Calculated properties

1. MgWF6 [R-3]: r2SCAN+U shifted to the HSE06 gap refractive index for 589 nm light polarised normal to the c axis 1.54, RI at 589 nm (along c) 1.57
2. YScNi2Sb2 [Pm]: r²SCAN minimum nickel–antimony bond distance d_min 2.59 Å, minimum scandium–nickel bond distance d_min 2.60 Å, minimum yttrium–nickel bond distance d_min 2.69 Å